First-principles data

1. ZrTi5NbN7 (space group Cm), Se substituting for N (site 1 of 7), 1 in 21: r²SCAN density of states within about 0.4 eV of the Fermi energy 0.422 states/eV per atom